NiAs-type BaO(10-10) in P63/mmc, 9.7-Å-thick slab by HSE06 => mean nearest-neighbour (NN) spacing 2.647 Å, separation of the film's two opposite outermost atomic planes 8.291 Å, shortest nearest-neighbor distance 2.593 Å